Task: estimate the DFT-PBEsol result for the (10-10) surface plane of Co1 Pd1 (R-3m) (3.8 Å film).
Answer: surface energy γ 2.11 J/m²

Task: estimate the DFT-PBEsol result for Co1 Fe1 Mn2 Ni12 (I4/mmm).
Answer: volumetric mass density 9.021 g/cm^3, mean distance to the closest neighbouring atom 2.452 Å, a-axis length 4.941 Å, lattice parameter c 14.01 Å, average distance from Co to its 12 nearest neighbors 2.453 Å and average distance from Fe to its 12 nearest neighbors 2.460 Å

Q: What does DFT (LDA) give for O4 Ti1 W1 (Pc) (remark: doubtful: it includes the strain energy of another functional's geometry)?
A: The enthalpy of formation is -2.75 eV atom⁻¹.

Task: estimate the DFT-PBE result for the (100) surface plane of Al1 As1 Fe6 N2 (I-42m) (5.2 Å film).
Answer: mean distance to the closest neighbouring atom 1.925 Å, separation of the film's two opposite outermost atomic planes 4.142 Å and minimum atomic pair distance r_min 1.770 Å